With DFT (r2SCAN), we obtain for Au2O4Sr [I41/a, tetragonal] (at 300 K) a median free path of the heat carriers of 83 nm, a median group velocity vg of the heat carriers of 2.3 km/s and a median lifetime of heat-carrying phonons of 32 ps.

Calculations on La2MnZnAs2O2 [P-4m2] (at 300 K) with DFT (r2SCAN) yield a median free path of the heat carriers of 33 nm, a median group velocity vg of the heat carriers of 2.4 km/s and a median lifetime of heat-carrying phonons of 15 ps.

Calculations on half-Heusler LuPtSb [F-43m, cubic] (at 600 K) with DFT (r2SCAN) yield a median free path of the heat carriers of 18 nm, a median group velocity vg of the heat carriers of 1.9 km/s and a median lifetime of heat-carrying phonons of 8.5 ps.

Calculations on beta-FeP4 (at 300 K) with DFT (r2SCAN) yield a median free path of the heat carriers of 120 nm, a median group velocity vg of the heat carriers of 4.6 km/s and a median lifetime of heat-carrying phonons of 24 ps.